DFT results

Q: What does PBEsol on r2SCAN geometries give for beryllium on the platinum sublattice at the γ_us configuration for (111) slip by 1/6[11-2] in Pt (Fm-3m, #225) (remark: not checked against measurements)?
A: The E_seg at the site nearest the fault plane, negative for binding is 0.099 eV and the ΔE_seg (most favorable site near the fault, negative = segregation favored) is -0.030 eV.

Task: estimate the rev-vdW-DF2 result for substitutional Pd on the Ta site 0.6 Å below the N-terminated ε-TaN(10-11) surface (remark: this method missed its lab check on pure metals; reference state: metastable, as a structure with a displaced host atom lies over 1 eV lower).
Answer: energy change on moving the impurity to this site from an equivalent site 3.7 Å below the surface -3.60 eV